Calculated properties

Compound & Space group & System & Theory & Remark & Result \\
\hline
a single H adatom on bare wurtzite ZnO(10-10) & - & - & transition-state theory on HSE06//r2SCAN+rVV10 with r2SCAN+rVV10's prefactor & the same calculation in r2SCAN+rVV10 missed its lab check on barriers; the program warned about an electronic state & rate per path of hopping in the second easiest direction (25 °C) 1.3e-13 s⁻¹; rate per path of hopping in the second easiest direction (100 °C) 2.5e-08 s⁻¹; rate per path of hopping in the second easiest direction (250 °C) 0.028 s⁻¹; rate per path of hopping in the second easiest direction (400 °C) 66 s⁻¹ \\
product complex (PC) for ScHBr₂ + H₂ → ScH₂Br + HBr (protolysis, gas phase) & - & singlet state & r2SCAN-D4//ωB97X-D3(BJ) & not checked against measurements & enthalpy at 298 K relative to the separated reactants 171.9 kJ/mol \\
reaction RuCp2* → Ru(cyclo[CCHCHCHCH])(Cp)* + H* on Al-terminated RuAl(100) precovered with 16.1 H per nm² & - & periodic surface cell of 1.61 square nanometres & harmonic transition-state theory on optB88-vdW//rev-vdW-DF2 & the same calculation in rev-vdW-DF2 missed its lab check on clean surfaces' barriers; the barrier may be too high, as the path starts above the reactants' lowest state; the barrier may be too low, as DFT didn't follow the whole path; any barrier to entering the layer is left out; may be too fast, as any rise to the separated fragments isn't counted & log10 of the reaction probability per collision from the gas (300 °C, if the layer doesn't block it) 0.0 \\
HfSiO4 & I41/amd & F on O's site next to a vacancy of Hf, charge 0, spin 1/2, about C1 symmetry, nucleus: Hf with 8 O at 2.11 to 2.27 Å, 4.17 Å from the atom with the most spin & hybrid DFT (HSE06) & this charge is never the stable one & net spin on the atom (in its Voronoi cell) 0.000 electrons \\
amorphous In-Zn-O with In:Zn = 2:1 & - & O atom (bonded to 4 In; 3.06 Å from the defect) at interstitial H (charge -1; as a hydroxyl; nearest metals In at 2.4 Å, In at 2.7 Å, In at 2.7 Å, In at 3.3 Å and In at 3.4 Å) & DFT (r2SCAN) & such values missed their lab check; a learned potential made the glass; it may ionize in a larger cell; metals trap two of the electrons, and in HSE06 such forms are almost never as stable as charge +1 & quadrupole coupling C_Q of ¹⁷O 0.67 MHz; field-gradient asymmetry η 0.46 \\
the reaction SiH(CH3)3* → SiH(CH3)2* + CH3* on Cu(111) & - & - & r2SCAN+rVV10//rev-vdW-DF2 & the same calculation in rev-vdW-DF2 missed its lab check; a lower path, on which other bonds change too, may exist; only an estimate, as no saddle converged & activation barrier from the adsorbed reactant 0.94 eV; energy of the transition state relative to the gas-phase reactant 0.25 eV \\
bilayer of α-In2Se3-type Ga2Te3 (fourfold side down) in AbBcA CbBaC stacking & - & site letters run upward through the stack, cations lowercase and anions uppercase & rev-vdW-DF2 & not checked against measurements; rough, as the gap is nearly or fully closed; a layer's own planes slip at some shifts, so it may keep its form only by symmetry; sensitive to the choice of valence shells & energy relative to AbBcA BaAcB stacking -5.80 meV per unit cell; interlayer spacing between the facing atomic planes 3.232 Å \\
slab model of the tetragonal HfO₂ (101) surface (P42/nmc, free-standing, 6 cation layers) & - & indexed on a 3.6 × 3.6 × 5.2 Å cell, with 2 H2O taken up on each face, doped with 1 Al for Hf and 1 interstitial H per 45 Å² cell, dopants in the middle layers & r2SCAN+rVV10 & not checked against measurements; the doped film is only metastable & mean effective coordination number of Al 5.8; mean bond length of Al 1.929 Å; mean Bader charge of Al 2.52 e; shortest distance from Al to H 2.19 Å; mean change in the bond vectors far from the dopants 0.10 Å \\
elementary step CCHCHCCHC* → CCHCHC* + CHC* over Rh(111) in the presence of 4.0 preadsorbed CO species per nm² & - & periodic surface cell of 1.01 square nanometres & harmonic transition-state theory on rev-vdW-DF2 & this method missed its lab check on clean surfaces' barriers & log10 of the forward rate constant in s⁻¹ (200 °C) -0.6; log10 of the forward rate constant in s⁻¹ (300 °C) 1.9; log10 of the forward rate constant in s⁻¹ (400 °C) 3.7; log10 of the backward rate constant in s⁻¹ (300 °C, per site at unit coverages) 3.2 \\
SiH₃SiH₂SiH₂ on Si-terminated Mo₃Si(110) with 3.7 preadsorbed N(CH₃)₂ per nm² & - & periodic surface cell of 1.35 square nanometres & RPBE//rev-vdW-DF2 & the same calculation in rev-vdW-DF2 missed its lab check on clean surfaces; the layer rearranges into a higher form than its reference, and a lower one may exist; an adsorbate has partly split; the search may have missed a lower arrangement of the layer & change in adsorption energy from the clean surface (positive if weaker) 0.69 eV \\
thermal ALD of CuAl2 on Al/Cu-terminated θ-CuAl2(101) from Cu(dmap)2, then Al(CH3)3 & - & doses: 10 Pa for 2 s then 100 Pa for 10 s, with 5 s purges, dmap: 1-dimethylamino-2-propoxide & a mean-field microkinetic model on rev-vdW-DF2 (worse than guessing on published processes) & this model missed its lab check; the precursor already loosens a ligand as it lands; the model has no sink for the precursor's carbon, so any that stays limits growth; saturation is unsure, as dense layers rebuild the surface; no growth of CuAl2; that may be false, as this functional puts deposition too far uphill; the co-reactant alone keeps depositing its own metal; not yet steady & net Al growth per cycle (200 °C) 0.00 atoms/nm²; net Cu growth per cycle (200 °C) 0.13 atoms/nm² \\
the aqueous cleavage of the Ga-O bond of Ga(OH)2(H2O)-OZn(OH)(H2O)2 (a cluster model of an oxide of In, Ga, Zn or Sn, such as IGZO or ITO) by HCl & - & 3 further explicit waters, etchant at 1 mol/L, its parts already together, a path on which the metal first binds the new group & ωB97M-V/C-PCM//B3LYP-D4 & this method missed its lab check; includes the metal's uptake of water; the metal may hold too few waters; forms with a further bridge, which can be much lower, were left out & Gibbs energy of the reactant complex relative to the separated reactants (25 °C) -93.1 kJ/mol; Gibbs energy of the first transition state relative to the separated reactants (Ga-Cl forms, 25 °C) -69.8 kJ/mol; Gibbs energy of the intermediate relative to the separated reactants (with the bond whole and a new group other than water on the metal, 25 °C) -78.4 kJ/mol; Gibbs energy of the product complex relative to the separated reactants (25 °C) -52.2 kJ/mol \\
decomposition of surface-bound CH₃CH(CH₃)OH to surface-bound CH₃CH(CH₃)O and H on Ru(0001) with 5.9 coadsorbed CH₃ per nm² & - & periodic surface cell of 1.02 square nanometres & r2SCAN+rVV10//rev-vdW-DF2 & the same calculation in rev-vdW-DF2 missed its lab check on clean surfaces' barriers; any barrier to entering the layer is left out & energy of the transition state relative to the gas-phase reactant -0.13 eV \\
an O vacancy with added Cl near the interface of amorphous HfO2 on monolayer MoS2 & - & 1.1 Å into the amorphous HfO2 from interface 1 & r2SCAN+rVV10 & one site in one model; the defect moves or rebonds away from this site; a lower structure may be missing; not checked against measurements & binding energy (positive if bound) relative to a free Cl atom (Fermi level at the VBM of monolayer MoS2) 1.55 eV; binding energy (positive if bound) relative to a free Cl atom (Fermi level at mid-gap of monolayer MoS2) 2.41 eV; binding energy (positive if bound) relative to a free Cl atom (Fermi level at the CBM of monolayer MoS2) 3.28 eV \\
shorted capacitor of monoclinic (P21/c) ZrO2 (001) between RuAl(110) electrodes & - & 8 cation planes thick, clamped to the polar phase's lattice, twofold axis a along the polar phase's long axis, CsCl-type RuAl strained to fit the film, abrupt single-domain model, at the narrower of its two interfaces & r2SCAN+rVV10 & not checked against measurements & areal density of contacts from the film's O to the electrode's Al 6.3 per nm²; shortest length of contacts from the film's O to the electrode's Al 1.87 Å; mean length of contacts from the film's O to the electrode's Al 1.90 Å; areal density of contacts from the film's O to the electrode's Ru 7.5 per nm²; shortest length of contacts from the film's O to the electrode's Ru 2.09 Å; mean length of contacts from the film's O to the electrode's Ru 2.24 Å \\
ZrSiO₄ (amorphous) & - & one Ar atom, energetically preferred site in one glass model, centered 2.78 Å from the nearest atom of the unperturbed network, closest approach Ar–O at 2.94 Å & PBE0-D3(BJ) on r2SCAN+rVV10 geometries & not checked against measurements; a learned potential made the glass & solution energy (from the free gas, negative if bound) -0.03 eV \\
rutile germanium dioxide & P4₂/mnm, #136 & fluorine-vacancy pair (F_{O}–Va_{O}), charge 0, spin 1/2, about C2v symmetry, nucleus: O with 3 Ge at 1.87 to 1.98 Å, 1.98 Å from the atom with the most spin, mean of 2 alike & r2SCAN on HSE06 geometries & - & quadrupole coupling eQVzz/h of ¹⁷O 8.05 MHz; net spin on the atom (in its Voronoi cell) 0.010 electrons \\
SiO2 on the polar faces of 4H-SiC & - & C atom (bonded to 1 H at 1.09 Å, 1 C at 1.70 Å and 2 Si at 1.86 to 1.87 Å; 3.8 Å from the defect's centre; 0.1 Å into the amorphous SiO2 from the interface at the Si face (0001) of 4H-SiC) at an O vacancy (charge +2; 2.7 Å into the amorphous SiO2 from the interface at the Si face (0001) of 4H-SiC) in a stack & PBEsol ΔSCF on HSE06 geometries & atoms' shifts narrowly missed their lab check; one small model of the interface; a final state kept from drawing electrons into an empty level & final-state (screening) part of the C 1s shift (relative to the same atom without the defect) 0.05 eV \\
cleavage of the Ga–As bond by H₂SO₄ in water for the Ga(OH)₂(H₂O)-AsH₂ cluster model of GaAs & - & 3 additional explicit water molecules, 1 M preassociated etchant, incoming ligand binds to the metal first & r2SCAN-D4/SMD//B3LYP-D4 & this method missed its lab check; includes the metal's uptake of water; the metal may hold too few waters & Gibbs energy of the product complex relative to the separated reactants (25 °C) -50.3 kJ/mol \\
tetragonal rutile tin dioxide & - & scandium-on-tin substitution, total magnetic moment 1 μB for q = 0 and 0 μB for q = -1 & HISS & the carrier changes its orbital on the way; such barriers missed their lab check, and real ones can be far lower & classical capture barrier from the configuration-coordinate curves (electron capture at charge 0) 0.33 eV; Marcus capture barrier (electron capture at charge 0) 0.36 eV; Marcus capture barrier (hole capture at charge -1) 0.01 eV \\
SnF4(001) & - & reaction SnBr3* + F* + HBr(g) → SnBr4* + HF(g) at a top Sn atom (originally bonded to 6 F), 1.65 nm² cell & rev-vdW-DF2//r2SCAN+rVV10 & not checked against measurements; a state may be metastable & reaction energy of the ligand's uptake -0.29 eV \\
reactant complex (RC) for the ligand-exchange reaction ScH₂Br + BH₃ → ScH₃ + BH₂Br in the gas phase & - & singlet state & PW6B95-D3(BJ)//ωB97X-D3(BJ) & not checked against measurements & enthalpy at 298 K relative to the separated reactants -257.8 kJ/mol \\
monoclinic ZrO2 & P21/c & Si on Zr's site next to a vacancy of O, charge 0, on the O site with 3 Zr at 2.05 to 2.16 Å & DFT (r2SCAN) & such values missed their lab check & initial-state O 1s binding-energy shift from the perfect crystal (one atom 3.0 Å from the defect's centre, the higher in value of 2 sorts there) 0.17 eV; initial-state O 1s binding-energy shift from the perfect crystal (one atom 3.1 Å from the defect's centre) 0.48 eV; initial-state O 1s binding-energy shift from the perfect crystal (one atom 3.2 Å from the defect's centre) 0.14 eV; initial-state O 1s binding-energy shift from the perfect crystal (one atom 3.4 Å from the defect's centre) 0.13 eV; initial-state O 1s binding-energy shift from the perfect crystal (one atom 3.5 Å from the defect's centre) -0.60 eV; initial-state O 1s binding-energy shift from the perfect crystal (one atom 4.0 Å from the defect's centre) 0.03 eV \\
tetragonal N₅Ta₄ & I4/m, #87 & sodium interstitial migration & DFT (r2SCAN) & - & Bader charge of Na (at the transition state) 0.82 e; magnetic moment of Na (at the transition state) 0 μB; relaxation volume (at the transition state) 16.8 Å³; shortest Na-N distance (at the transition state) 2.08 Å \\